Crystal, Case, Functional, Remark, Result
bilayer of a-Al₂O₃ on top of a-InGa₃Zn₂O₈, O atom (bonded to 2 Ga at 1.79 to 1.93 Å and 1 In at 2.15 Å; 4.6 Å from the defect's centre; 4.6 Å into the amorphous InGa3Zn2O8 from the interface) at an O vacancy (charge 0; 6.5 Å into the amorphous InGa3Zn2O8 from the interface) in a stack, PBEsol ΔSCF on HSE06 geometries, atoms' shifts narrowly missed their lab check; one small model of the interface, final-state (screening) part of the O 1s shift (relative to the mean line inside the amorphous InGa3Zn2O8 without the defect) 0.08 eV
amorphous SiO2 on amorphous InGaZnO4 (model 2), O atom (bonded to 2 Si at 1.72 to 1.73 Å and 1 In at 2.19 Å; 4.6 Å from the defect's centre; 0.3 Å into the amorphous SiO2 from the interface) at an O vacancy (charge +2; 2.9 Å into the amorphous SiO2 from the interface) in a stack, PBEsol ΔSCF on HSE06 geometries, atoms' shifts narrowly missed their lab check; one small model of the interface; includes a wider rearrangement of the stack; atoms move off their sites, final-state (screening) part of the O 1s shift (relative to the same atom without the defect) 0.22 eV
monoclinic HfO2(001) on amorphous SiO2, O atom (bonded to 2 Si at 1.62 to 1.63 Å with an angle of 146°; 4.3 Å from the defect's centre; 3.6 Å into the amorphous SiO2 from the interface) at an O vacancy (charge +2; 6.2 Å into the amorphous SiO2 from the interface) in a stack, PBEsol ΔSCF on HSE06 geometries, atoms' shifts narrowly missed their lab check; one small model of the interface; includes a wider rearrangement of the stack; atoms move off their sites, final-state (screening) part of the O 1s shift (relative to the same atom without the defect) 0.18 eV